Simulation summary

RuZrHfN3 (space group P21/m) was studied in DFT-LDA (remark: doubtful: it includes the strain energy of another functional's geometry), where its E_form equals -1.39 eV atom⁻¹.